Calculated properties

* orthorhombic radium palladium oxide Ra2PdO3 (Immm, orthorhombic): r2SCAN+rVV10 ΔEf -2.10 eV atom⁻¹
* trigonal sodium yttrium sulfide NaY2S3 (P-3m1, trigonal): DFT-PBEsol ΔEf -1.98 eV atom⁻¹